Calculated properties

| compound | symmetry | theory | remark | E_mix (ref. In₃VO₄ and In₃TaO₄, both Imm2) [meV/atom] |
|---|---|---|---|---|
| orthorhombic In₆TaVO₈ | Pmm2 | vdW-DF-C09 | doubtful: the cell and its end members may not have kept one structure | 3.468 |